Computed values

amorphous InGaZnO₄, O atom (bonded to 2 In, 1 Ga and 1 Zn; 3.22 Å from the defect) at interstitial H (charge +1; as a hydroxyl; nearest metals In at 2.6 Å, In at 2.7 Å, Ga at 3.0 Å, Ga at 3.0 Å and Zn at 3.4 Å) by r2SCAN (remark: such values missed their lab check; a learned potential made the glass) → NQCC C_Q for ¹⁷O 2.80 MHz, electric-field-gradient (EFG) asymmetry η 0.87
amorphous phase of In-Ga-Zn-O with 4:1:1 cation stoichiometry, O atom (bonded to 3 In; 3.06 Å from the defect) at an O vacancy holding one H (charge -1; as H on metal; the missing O was bonded to 3 In and 1 Zn; nearest metals Zn at 1.6 Å, In at 2.1 Å, In at 2.2 Å, In at 3.6 Å and In at 3.7 Å) by LAK on r2SCAN geometries (remark: such values missed their lab check; a learned potential made the glass; it may ionize in a larger cell; metals trap two of the electrons, and in HSE06 such forms are almost never as stable as charge +1; includes a lasting rearrangement of the glass) → NQCC C_Q for ¹⁷O 4.64 MHz
amorphous phase of In-Ga-Zn-O with 2:1:1 cation stoichiometry, O atom (bonded to 3 In and 1 Zn at 2.05 to 2.23 Å), quenched sample no. 7, free of defects by HSE06 on r2SCAN geometries (remark: such values missed their lab check; a learned potential made the glass) → NQCC C_Q for ¹⁷O 3.13 MHz
amorphous phase of In-Ga-Zn-O with 4:2:3 cation stoichiometry, O atom (bonded to 1 In and 2 Zn; 3.48 Å from the defect) at an O vacancy holding two H (charge 0; as two H on metals; the missing O was bonded to 2 In and 2 Ga; nearest metals Ga at 1.7 Å, Ga at 2.2 Å, In at 2.4 Å, In at 2.4 Å and Zn at 3.6 Å) by LAK on r2SCAN geometries (remark: such values missed their lab check; a learned potential made the glass) → NQCC C_Q for ¹⁷O 4.54 MHz
amorphous In-Ga-Zn oxide (In:Ga:Zn = 1:3:6), O atom (bonded to 1 In and 3 Zn at 1.98 to 2.09 Å), defect-free, quenched sample 1 by r2SCAN (remark: such values missed their lab check; a learned potential made the glass; the sign means little, as η is near 1) → NQCC C_Q for ¹⁷O 1.87 MHz, electric-field-gradient (EFG) asymmetry η 0.95
amorphous phase of In-Ga-Zn-O with 5:1:6 cation stoichiometry, O atom (bonded to 2 In, 1 Ga and 1 Zn at 1.89 to 2.44 Å), quenched sample no. 1, free of defects by r2SCAN (remark: such values missed their lab check; a learned potential made the glass) → NQCC C_Q for ¹⁷O -2.92 MHz, electric-field-gradient (EFG) asymmetry η 0.63
amorphous phase of In-Ga-Zn-O with 3:1:1 cation stoichiometry, O atom (bonded to 3 In; 3.23 Å from the defect) at an O vacancy holding one H (charge -1; as H on metal; the missing O was bonded to 3 In and 1 Ga; nearest metals Ga at 1.7 Å, In at 2.4 Å, In at 2.6 Å, In at 2.9 Å and In at 3.4 Å) by r2SCAN (remark: such values missed their lab check; a learned potential made the glass; it may ionize in a larger cell; metals trap two of the electrons, and in HSE06 such forms are almost never as stable as charge +1; includes a lasting rearrangement of the glass) → NQCC C_Q for ¹⁷O 4.86 MHz, electric-field-gradient (EFG) asymmetry η 0.26
amorphous phase of In-Ga-Zn-O with 2:1:3 cation stoichiometry, O atom (bonded to 2 In and 1 Zn; to 2 In and 2 Zn without the defect; 3.15 Å from the defect) at an O vacancy holding one H (charge +1; as H on metal; the missing O was bonded to 1 In, 1 Ga and 2 Zn; nearest metals Ga at 1.8 Å, Zn at 2.0 Å, Zn at 2.4 Å, In at 2.6 Å and Zn at 3.5 Å) by r2SCAN (remark: such values missed their lab check; a learned potential made the glass) → NQCC C_Q for ¹⁷O 3.86 MHz, electric-field-gradient (EFG) asymmetry η 0.35